| compound | space group | functional | result |
|---|---|---|---|
| La2RhB10 | Pbam | r2SCAN | formation energy per atom -0.66 eV atom⁻¹ |
| FeV(P2O7)2 | P1, #1 | r2SCAN+U | average partial charge on iron by Bader partitioning 2.10 e; average partial charge on vanadium by Bader partitioning 2.50 e; average partial charge on phosphorus by Bader partitioning 3.89 e; average partial charge on oxygen by Bader partitioning -1.44 e |